DFT results

With PBEsol, we obtain for a neutral vacancy on the Ga sublattice (next to 1 In and 3 Te) in a sheet of Ga3 In3 S1 Te5 (60-site supercell) (remark: doubtful) a CBM depth below vacuum of 5.06 eV.
Calculations on the (11-20) surface of KPF6 [R-3] (3.7 Å film) with PBEsol yield a CBM depth below vacuum of 1.62 eV.
Calculations on the (010) facet of Al3 As2 In1 P2 [Cm, monoclinic] (4.0 Å thick) with PBEsol yield a CBM depth below vacuum of 3.80 eV.
With AM05, we obtain for the (100) surface of MgZn2S3 [I-4m2] (5.8 Å film) a CBM depth below vacuum of 3.25 eV.
With SOGGA, we obtain for the (110) facet of Cl1 Cs1 F1 [I4/mmm, tetragonal] (12.0 Å thick) a CBM depth below vacuum of 2.64 eV.
Calculations on the (110) surface of KTlSe3 [Cmc21] (18.0 Å film) with PBEsol+D3 yield a CBM depth below vacuum of 4.04 eV.
With HSE06, we obtain for the (010) facet of Ag2 Hg1 Se3 Si1 Te1 [Cm, monoclinic] (12.5 Å thick) a CBM depth below vacuum of 4.51 eV.
With HISS, we obtain for the (100) facet of high-pressure uranyl oxide (10.4 Å thick) a CBM depth below vacuum of 3.96 eV.
With r²SCAN+D3(BJ)-ATM, we obtain for the (110) facet of Ca1 F6 He2 Zr1 [Fm-3m, cubic] (6.0 Å thick) a CBM depth below vacuum of 2.04 eV.
With HISS, we obtain for a (10-10) film of Cs2CaCdI6 (about 7 Å thick, with Br for the outermost I) a CBM depth below vacuum of 2.10 eV.
Calculations on the (10-10) facet of F6 Ni1 Pb1 [R-3, rhombohedral] (6.0 Å thick) with r2SCAN yield a CBM depth below vacuum of 6.84 eV.
Calculations on the (110) facet of thortveitite-type dicalcium diarsenate (11.1 Å thick) with HSE06 (remark: doubtful: the cells may differ in a second way, such as a distortion that only some of them made, so their differences needn't come from the stated change) yield a CBM depth below vacuum of 2.09 eV.
Calculations on the (010) facet of zinc metatitanate [Cmc21, orthorhombic] (13.7 Å thick) with OFR2 yield a CBM depth below vacuum of 3.47 eV.
With r2SCAN, we obtain for the (11-20) surface of AgAlSe2 [R-3m] (5.6 Å film) a CBM depth below vacuum of 4.27 eV.
With BEEF-vdW, we obtain for a thin film exposing the (11-20) face of Bi1 Fr1 Zn1 (roughly 9 angstroms thick) a CBM depth below vacuum of 2.99 eV.
With vdW-DF3-opt1, we obtain for a 2D sheet of Br1 H1 S1 Zr1 [R3m, rhombohedral] (1-layer) (remark: doubtful) a CBM depth below vacuum of 4.77 eV.
With PBEsol, we obtain for the (110) facet of Al2 Bi1 Sb1 [I-42d, tetragonal] (8.8 Å thick) a CBM depth below vacuum of 4.10 eV.
Calculations on the (11-20) facet of Cd3 Mg2 S3 Te2 [R3m, rhombohedral] (4.3 Å thick) with PBEsol yield a CBM depth below vacuum of 3.50 eV.
Calculations on a 2D sheet of ordered SnS0.5Se1.5 [R-3m, rhombohedral] (layer count 2) with r²SCAN+D3(BJ) yield a CBM depth below vacuum of 5.52 eV.
Calculations on a thin film exposing the (100) face of Cd1 Pb4 Te5 (thickness ≈ 8 Å, indexed as {322} in the underlying cubic cell, S substituted for the outermost Te) with PBEsol yield a CBM depth below vacuum of 4.10 eV.
With HSE06, we obtain for the (010) facet of As1 Ga2 In2 N3 [Cm, monoclinic] (8.5 Å thick) a CBM depth below vacuum of 4.32 eV.
With HISS, we obtain for the (110) facet of cobalt phosphosulphide [P21/c, monoclinic] (11.3 Å thick) a CBM depth below vacuum of 4.75 eV.
Calculations on the (100) facet of Bi1 K1 O2 [C2/c, monoclinic] (12.8 Å thick) with PBEsol yield a CBM depth below vacuum of 3.32 eV.
With HSE06, we obtain for the (11-20) facet of Cl1 H1 O1 Sr1 [P63mc, hexagonal] (4.1 Å thick) a CBM depth below vacuum of 1.60 eV.